Computed values

When intermetallic Sc3Ni3Ga (Cmcm, orthorhombic) is calculated with r2SCAN, the mass that the first step takes up as H2 is 0.53 %. When intermetallic Zr4IrGa (P4/mcc, tetragonal) (species: H2, start: crystal) is calculated with PBEsol, the mass that the first step takes up as H2 is 0.27 %. We ran r2SCAN on intermetallic Zr6CoAl2 (P-62m, hexagonal) and found that its mass that the first step takes up as H2 is 0.36 %.